Computed values

With r2SCAN+rVV10 on r2SCAN geometries, we obtain for an extra Cu atom in amorphous sp²-bonded BN (charge +1, Fermi level at mid-gap, mean over cells' lowest sites) (remark: not checked against measurements; the glass is a bond-switching model; the guest binds to a flaw of the glass in some cells; the glass settled further in some cells) a solution energy referenced to bulk Cu of 0.73 eV and a solution energy relative to a free copper atom of -3.41 eV. Calculations on the reaction NH2(surface) + HF(g) → F(surface) + NH3(g) on GaN(0001) with every outermost Ga singly capped (NH2:NH3 = 3:1), following NH2 → F ligand exchange at 2.9 nm⁻² (1.05 nm² cell) with RPBE//r2SCAN+rVV10 (remark: not checked against measurements; the polar slab has an unscreened field) yield a coverage-averaged reaction energy, 0 → this coverage of -1.38 eV and an avg. reaction energy, initial coverage 1.0 nm⁻², final coverage as stated of -1.30 eV. With r2SCAN on HSE06 geometries, we obtain for the fluorine–nitrogen complex (F_C–N_i) in 4H-silicon carbide (4H polytype, charge +1, spin 1/2, on the hexagonal site of C, about Cs symmetry, nucleus: Si with 1 N at 1.78 Å and 3 C at 1.86 to 1.87 Å, 1.78 Å from the atom with the most spin) (remark: a lower, rearranged state exists) a net unpaired spin inside the atomic Voronoi polyhedron of -0.002 electrons. Calculations on the band of the scissor of CH2 bonded to C and S (one mode per cell) at the reacting site after the step EtSH → SEt* + H* (EtSH dissociates at a bond to H) on bare Ru(0001) (1.0 nm² cell) with rev-vdW-DF2 (remark: such values missed their lab check in r2SCAN+rVV10; the product may have lower forms) yield a harmonic vibrational frequency of 1398 1/cm.